Calculated properties

MoVS₂Te₂ (space group P3m1, trigonal), neutral antisite molybdenum on the vanadium sublattice, calculated in a cell of 24 atoms
functional: PBE+D3(BJ)
remark: doubtful
near-Fermi-level density of states (DOS, window half-width ≈ 0.4 eV): 0.343 states/eV per atom
spin polarisation of the electronic states near the Fermi level: -22.56 %

ZrTiGe2 (space group Pmma), neutral Ge-on-Zr antisite, 32-atom cell
functional: PBE
near-Fermi-level density of states (DOS, window half-width ≈ 0.4 eV): 0.579 states/eV per atom

HfSnO₄ (space group C2/m, monoclinic), (110) slab, d_slab = 11.3 Å
functional: PBE
CBM depth below vacuum: 4.84 eV

ordered Hf₀.₅Zr₀.₂₅Ti₀.₂₅O₂ (space group Pm, monoclinic), neutral interstitial lithium, 24-atom simulation cell, with respect to the elemental phases
functional: MACE-MPA-0 (machine-learned potential)
formation energy E_f: -1.96 eV